a-HfO2 slab with 6.7 surface OH per nm², reaction O-H* + HfCp2Me2 → O-Hf(C5H5)Me2* + CpH (HfCp2Me2 = bis(cyclopentadienyl)dimethylhafnium) at a full inhibitor layer of trimethoxy(propyl)silane (bound by Si(nPr)(OMe)3 + H* → SiC5H13O2* + CH4O; 2.5 per nm²), less one molecule per cell,, 1.19 nm² supercell
functional: rev-vdW-DF2//r2SCAN+rVV10
remark: not checked against measurements; one patch of a glass that a learned potential made
reaction energy to the adsorbed products, relative to the separated reactants: 0.04 eV
overall energy change of reaction from isolated reactants to isolated products: 0.26 eV